{"formula": "Mg₂GaSbO₆", "sg": "R3, no. 146", "xc": "r2SCAN", "specific heat at constant volume at 298 K [J g⁻¹ K⁻¹]": 0.541}
{"formula": "MgHfN₂", "sg": "I4₁/amd, no. 141", "xc": "r2SCAN", "specific heat at constant volume at 298 K [J g⁻¹ K⁻¹]": 0.327}
{"formula": "Ba₃La₂(CO₃)₅F₂", "sg": "C2/m, no. 12", "xc": "r2SCAN", "specific heat at constant volume at 298 K [J g⁻¹ K⁻¹]": 0.441}
{"formula": "BS₂", "sg": "P2₁/c, no. 14", "xc": "r2SCAN+rVV10", "specific heat at constant volume at 298 K [J g⁻¹ K⁻¹]": 0.714}
{"formula": "CNGS (Ca₃Ga₃NbSi₂O₁₄)", "xc": "r2SCAN", "specific heat at constant volume at 298 K [J g⁻¹ K⁻¹]": 0.586}
{"formula": "CdBeSe₂", "sg": "Pna2₁, no. 33", "xc": "r2SCAN", "specific heat at constant volume at 298 K [J g⁻¹ K⁻¹]": 0.318}
{"formula": "CdSnF₆", "sg": "R3̄, no. 148", "xc": "r2SCAN", "specific heat at constant volume at 298 K [J g⁻¹ K⁻¹]": 0.489}
{"formula": "CsTmZnTe₃", "sg": "Cmcm, no. 63", "xc": "r2SCAN+rVV10", "specific heat at constant volume at 298 K [J g⁻¹ K⁻¹]": 0.195}
{"formula": "CoWO₃F₂", "sg": "Cmcm, no. 63", "xc": "r2SCAN+U", "specific heat at constant volume at 298 K [J g⁻¹ K⁻¹]": 0.414}
{"formula": "MgH₂Se₂O₈", "sg": "P2₁/c, no. 14", "xc": "r2SCAN", "specific heat at constant volume at 298 K [J g⁻¹ K⁻¹]": 0.663}
{"formula": "Na₂PdO₃", "sg": "C2/m, no. 12", "xc": "r2SCAN", "specific heat at constant volume at 298 K [J g⁻¹ K⁻¹]": 0.587}
{"formula": "K2AgP", "sg": "Cmcm", "xc": "r2SCAN+rVV10", "specific heat at constant volume at 298 K [J g⁻¹ K⁻¹]": 0.441}
{"formula": "SrMnGe2O6", "sg": "C2/c", "xc": "r2SCAN+U", "specific heat at constant volume at 298 K [J g⁻¹ K⁻¹]": 0.495}
{"formula": "ordered Mg₀.₅Hg₀.₂₅Zn₀.₂₅S", "sg": "I4̄2m, no. 121", "xc": "r2SCAN", "specific heat at constant volume at 298 K [J g⁻¹ K⁻¹]": 0.405}
{"formula": "La₂O₂Se", "sg": "P3̄m1, no. 164", "xc": "r2SCAN", "specific heat at constant volume at 298 K [J g⁻¹ K⁻¹]": 0.288}
{"formula": "K₂Ni₃F₈", "sg": "C2/m, no. 12", "xc": "r2SCAN+U", "specific heat at constant volume at 298 K [J g⁻¹ K⁻¹]": 0.691}
{"formula": "InAl₂N₃", "sg": "Cc, no. 9", "xc": "r2SCAN", "specific heat at constant volume at 298 K [J g⁻¹ K⁻¹]": 0.469}
{"formula": "ordered Ta₀.₅Nb₀.₅ON", "sg": "C2/m, no. 12", "xc": "r2SCAN", "specific heat at constant volume at 298 K [J g⁻¹ K⁻¹]": 0.333}
{"formula": "Cu₂ZnO₄", "sg": "I4₁/a, no. 88", "xc": "r2SCAN", "specific heat at constant volume at 298 K [J g⁻¹ K⁻¹]": 0.518}
{"formula": "BaLa₂S₄", "sg": "I4̄2d, no. 122", "xc": "r2SCAN+rVV10", "specific heat at constant volume at 298 K [J g⁻¹ K⁻¹]": 0.303}
{"formula": "thermessaite (K₂Al(SO₄)F₃)", "xc": "r2SCAN", "specific heat at constant volume at 298 K [J g⁻¹ K⁻¹]": 0.774}
{"formula": "BaCrSn₂F₈", "sg": "P1̄, no. 2", "xc": "r2SCAN+U+rVV10", "specific heat at constant volume at 298 K [J g⁻¹ K⁻¹]": 0.463}
{"formula": "Zn₂PtO₄", "sg": "P4₃22, no. 95", "xc": "r2SCAN", "specific heat at constant volume at 298 K [J g⁻¹ K⁻¹]": 0.343}
{"formula": "ordered Cd₀.₅Zn₀.₅Se", "sg": "Cm, no. 8", "xc": "r2SCAN+rVV10", "specific heat at constant volume at 298 K [J g⁻¹ K⁻¹]": 0.284}
{"formula": "BaLaON", "sg": "Pca2₁, no. 29", "xc": "r2SCAN", "specific heat at constant volume at 298 K [J g⁻¹ K⁻¹]": 0.293}
{"formula": "Na₈HfSb₄", "sg": "Fd3̄m, no. 227", "xc": "r2SCAN+rVV10", "specific heat at constant volume at 298 K [J g⁻¹ K⁻¹]": 0.369}
{"formula": "BiScS3", "sg": "P21/m", "xc": "r2SCAN+rVV10", "specific heat at constant volume at 298 K [J g⁻¹ K⁻¹]": 0.328}
{"formula": "Ca₄O₃F₂", "sg": "C2/m, no. 12", "xc": "r2SCAN", "specific heat at constant volume at 298 K [J g⁻¹ K⁻¹]": 0.773}
{"formula": "NaAlI₄", "sg": "Pnma, no. 62", "xc": "r2SCAN+rVV10", "specific heat at constant volume at 298 K [J g⁻¹ K⁻¹]": 0.257}
{"formula": "Sr₂FeF₇", "sg": "P2₁/c, no. 14", "xc": "r2SCAN+U", "specific heat at constant volume at 298 K [J g⁻¹ K⁻¹]": 0.596}
{"formula": "Sr3P6O6N8", "sg": "P-3", "xc": "r2SCAN", "specific heat at constant volume at 298 K [J g⁻¹ K⁻¹]": 0.536}
{"formula": "CsLi₂Cl₃", "sg": "Pbcn, no. 60", "xc": "r2SCAN+rVV10", "specific heat at constant volume at 298 K [J g⁻¹ K⁻¹]": 0.536}